Simulation summary

At the HSE06 level, a free-standing 2D crystal of SnGaSbSe4 (remark: doubtful) shows an ionisation energy of 5.1 eV.

According to r²SCAN, a free-standing 2D crystal of PbO (lead(II) oxide) has a m_e* of 0.35 m0.